Simulation summary

With r2SCAN+rVV10, we obtain for triclinic C$_{6}$H$_{12}$O$_{6}$ [P$\bar{1}$, No. 2] a minimum H–O interatomic distance of 0.98 Å and a minimum C–H interatomic distance of 1.10 Å.